Within HSE06 ΔSCF on r2SCAN+rVV10 geometries, an O atom (bonded to C, and to Hf of the surface) of intact adsorbed MeCHO on surface-hydroxylated m-HfO2(-111) (2.3 OH_t and 2.3 OH_br per nm²) (0.76 nm⁻² coverage) (remark: its lab check passed, but had no case like this; a bond of the surface opens) is found to have an O 1s binding energy (referenced to the vacuum level of the adsorbate-free surface, calibrated to one measured line) of 535.65 eV and an O 1s binding energy shift relative to the substrate peak of 0.46 eV. Within optB88-vdW//r2SCAN+rVV10, the reaction [C6H5S]* + Ru(tmm)(CO)3 → [C6H5S]Ru(tmm)(CO)2* + CO (Ru(tmm)(CO)3 = tricarbonyl(trimethylenemethane)ruthenium) at a full inhibitor layer of benzenethiol (bound by PhSH + NH2* → C6H5S* + NH3; 3.4 per nm²), less one molecule per cell, on non-crystalline Si3N4 with 4.3 surface NH2 and 4.3 surface NH per square nanometer (lateral cell area: 1.16 nm²) (remark: not checked against measurements; its edge-sharing tetrahedra may be unusually reactive; one patch of a glass that a learned potential made; the slab has a lower form) is found to have a reaction energy to the adsorbed products, relative to the separated reactants of 1.38 eV and an energy of the separated products relative to the separated reactants of 1.40 eV. Within RPBE ΔSCF on r2SCAN+rVV10 geometries, a Ga atom (in Cl2Ga; bonded to 2 Cl, and to 2 Ni of the surface) of reacted GaCl3 (split into Cl2Ga (on Al and Ni) and Cl (on Al and Ni)) on bare NiAl(110) surface (1.08 nm⁻² coverage) (remark: its lab check passed, but had no case like this; its calibration, in a metal, may not carry over; other products may be lower) is found to have a Ga 2p3/2 binding energy (referenced to the Fermi level, calibrated to one measured line) of 1117.13 eV. perovskite SrTiO3 with 2 Ti replaced by Zr in a supercell of 8 formula units (single quasirandom supercell relaxed to zero stress, Cc, pseudocubic axes ordered a ≤ b ≤ c) was studied in PBEsol on r2SCAN+rVV10 geometries (remark: not checked against measurements), where its average strontium Born charge along a equals 2.55 e, its bb component of the Born effective charge tensor averaged over Sr sites equals 2.55 e, its mean Z*cc(Sr) equals 2.52 e, its average zirconium Born charge along a equals 6.58 e, its bb component of the Born effective charge tensor averaged over Zr sites equals 6.58 e and its mean Z*cc(Zr) equals 6.06 e. Within LDA, layered hexagonal (held flat) Al0.75Sc0.25N with Gd on 12.5% of the cation sites (stress-free, one quasi-random Al30Sc12Gd6N48 cell) (remark: not checked against measurements) is found to have a relative energy (wurtzite phase = 0) of 90.3 meV per formula unit. The reaction MoO2Cl2 → MoO2Cl* + Cl* at a full inhibitor layer of aniline (bound by aniline + OH* → C6H6N* + H2O; 4.3 per nm²), less one molecule per cell, on amorphous InGaZnO4 with 6.9 OH per 100 Å² of surface (1.16 nm² slab cell, gas phase at 10 Pa) was studied in transition-state theory on rev-vdW-DF2//r2SCAN+rVV10 (remark: not checked against measurements; one patch of a glass that a learned potential made; the product can fall back, so it assumes a further step that takes 1 s; the slab has a lower form; with estimated vibrations), where its log10 of the net rate per site in s⁻¹ at 250 °C, for this reaction in the absence of competing ones equals -10.3, its log10 of the net rate per site in s⁻¹ at 400 °C, for this reaction in the absence of competing ones equals -11.0 and its log10 of the net rate per site in s⁻¹ at 550 °C, for this reaction in the absence of competing ones equals -11.3. the (31-44) twin interface in Hf (hcp) was studied in PBEsol (remark: the same calculation in r2SCAN missed its lab check; may depend on the cell's size), where its EGB equals 0.919 J/m2. the gas-phase oxidative addition Pt(CH3)2(cod) + H2O → PtH(CH3)2(cod)(OH) (cod: 1,5-cyclooctadiene) was studied in ωB97M-V//ωB97X-D3(BJ) (remark: this method missed its lab check on activation energies), where its Δ‡H at 298 K (singlet PES, referenced to separated reactants) equals 191.6 kJ/mol. As on Si's site next to interstitial C in diamond cubic Si (Fd-3m) (charge 0, spin 1/2, about Cs symmetry, nucleus: Si with 1 C at 1.85 Å and 3 Si at 2.35 to 2.44 Å, 1.85 Å from the atom with the most spin) was studied in r2SCAN on HSE06 geometries (remark: sensitive to the k-mesh), where its atomic spin population (Voronoi partitioning) equals 0.001 electrons. The reaction Sc* + 3 F* + 3 CH3OH(g) → Sc vacancy + Sc(OCH3)3(g) + 3 HF(g) at a top Sc atom (originally bonded to 5 F) on ScF3(100) at its fivefold site (1.62 nm² cell) was studied in HSE06-D3(BJ)//r2SCAN+rVV10 (remark: r2SCAN+rVV10 missed its lab check on which materials etch; the vacancy's form may be peculiar to r2SCAN+rVV10), where its overall reaction energy per atom removed equals 7.35 eV. Within PBEsol, cluster of 5 Cu atoms on freestanding single-layer MoS2 with one S vacancy per 16 top-layer S sites (most stable cluster geometry obtained, surface reaction not included) (remark: the same calculation in r2SCAN+rVV10 missed its lab check) is found to have an energy per metal atom referenced to the bulk phase of the metal of 1.08 eV and a per-atom atomization energy of the supported cluster, to free atoms and the bare surface of 2.99 eV. wurtzite AlN (stress-free) was studied in HSE06 (remark: this method missed its lab check), where its calculated E_gap equals 5.62 eV. Within transition-state theory on optB88-vdW//r2SCAN+rVV10, the reaction O-[C3H9Si]* + MoF6 → O-MoF5* + [C3H9Si]F at a full inhibitor layer of (dimethylamino)trimethylsilane (bound by SiMe3(NMe2) + H* → SiC3H9* + C2H7N; 2.8 per nm²) on amorphous SiO2 with 4.1 OH per 100 Å² of surface (1.45 nm² slab cell, gas phase at 10 Pa) (remark: not checked against measurements; one patch of a glass that a learned potential made; the slab has a lower form; with estimated vibrations) is found to have a log10 of the net rate per site in s⁻¹ at 250 °C, for this reaction in the absence of competing ones of -13.7, a log10 of the net rate per site in s⁻¹ at 400 °C, for this reaction in the absence of competing ones of -10.4 and a log10 of the net rate per site in s⁻¹ at 550 °C, for this reaction in the absence of competing ones of -8.3. Within HISS + transition-state theory with r2SCAN prefactors, a-Ga-Zn-O (Ga:Zn = 1:1) containing an H_i defect (number of atoms: 162, sample index: 8) (remark: a learned potential made the glass; the activation energy is too high, to judge by measurements) is found to have a log10 D (cm²/s) at 100 °C, q = +1 of -18.9, a log10 D (cm²/s) at 200 °C, q = +1 of -15.1, a log10 D (cm²/s) at 300 °C, q = +1 of -12.6 and a log10 D (cm²/s) at 400 °C, q = +1 of -10.9. the aqueous half-reaction [Fe(CN)3(H2O)3] + e⁻ ⇌ [Fe(CN)3(H2O)3]⁻ (ligand, in any protonation state: cyanide) was studied in LC-ωPBE-D3(BJ)/SMD//B3LYP-D4 with no outer waters and a literature proton hydration energy (remark: the same calculation in ωB97M-V/SMD missed its lab check; the method's mean absolute error on like measurements is 0.44 V; a species may have a lower form), where its standard potential E° vs. SHE equals 0.48 V. an m-ZrO2 (-111) slab in vacuum (P21/c, 6 cation layers) (bare, doped with 1 Al for Zr and 1 interstitial H per 44 Å² cell, dopants in the second cation layer) was studied in LDA on r2SCAN+rVV10 geometries (remark: the same calculation in r2SCAN+rVV10 missed its lab check), where its E_seg (referenced to the film center, negative if favorable) equals -0.205 eV per Al.